With B3LYP, we obtain for rhombohedral scandium aluminum gallium oxide Sc2AlGaO6 (R3) a calculated direct band gap of 6.950 eV.